Simulation summary

Al7BN8 (space group Cm), substitutional As impurity at the N site, ordered alloy structure, 2a position with a local environment of 1 B and 3 Al, site–neighbour distances averaging 1.83 Å by DFT-r2SCAN (remark: this charge state isn't settled) → distance from the As atom to its nearest neighbour, B (charge 0) 2.00 Å, displacement of the As atom from the lattice site (charge 0) 0.06 Å, distance from the As atom to its nearest neighbour, B (charge -2) 2.00 Å, displacement of the As atom from the lattice site (charge -2) 0.05 Å